Calculated properties

perovskite CuSeO3, bands: r2scan by r2SCAN → frontier d-band width W 0.73 eV, t_max (frontier d bands) 0.073 eV, dimensionality of the network of ions linked by large transfer integrals 1, spread of the on-site energies of the frontier d orbitals 0.00 eV
tetragonal Be3P2 in P-4m2, tetragonal by diffusion Monte Carlo on cohesion (with LDA's fixed nodes) → cohesive energy E_coh from diffusion quantum Monte Carlo 3.64 eV per atom
monoclinic Ni2AuF6 in C2/m, monoclinic by r²SCAN+U → formation enthalpy -1.81 eV per atom
tetragonal Ti2MnCu in P4/nmm, tetragonal by r2SCAN → net spin moment 0.00 Bohr magnetons per atom
LiTi2C in P63/mmc by r2SCAN → volume per atom 15.4 Å³/atom
cubic RbK2As in Fm-3m, cubic by AFQMC on cohesion (with the RPA's size correction) → AFQMC cohesive energy 1.76 eV per atom, ratio of the correlation contribution to the total cohesive energy 62 %
trigonal KGeIO6 in P312, trigonal by r2SCAN → weight fraction released as O2 in the first step 4.8 %
trigonal La9Co in P-3m1, trigonal by r2SCAN → maximum local moment m_max 1.62 μB, μ_0M_s 0.05 T, modulus of the electron spin polarization P(EF) 2 %
Pb2MgF6 in Imm2 by HSE06 → calculated minimum vertical gap between the valence and conduction bands 6.31 eV, crystallographic density Dx 7.17 g/cm³
CaV2O4 in I41/a by r2SCAN → formation enthalpy -2.81 eV per atom
BaNi(CO3)2 in R-3c by r2SCAN → formation enthalpy -1.90 eV per atom
rhombohedral CrCl2 in R-3, rhombohedral by r²SCAN+U → maximum local moment m_max 3.37 μB, μ_0M_s 0.00 T, ferromagnetic stabilization energy relative to the lowest competing magnetic order -53 meV per magnetic atom [measured: CrCl2 (distorted rutile, Pnnm): ordered moment 3.86 μB (for Cr)]